Simulation summary

Formula & Symmetry & System & Theory & Calculated minimum vertical band gap [eV] \\
\hline
Cs4TlBr5 & I4 & (001) in-plane biaxial strain of +1%, no out-of-plane cell relaxation & DD-r²SCANH+SOC & 6.103 \\